Calculated properties

* diffusion of the pair of substitutional Ge and a vacancy on Al sites along the Σ5 (210)[001] symmetric tilt grain boundary in L12 Al3Sc: RPBE (remark: not checked against measurements) energy change on moving the defect from bulk Al3Sc to the boundary (negative if energetically favourable) -1.13 eV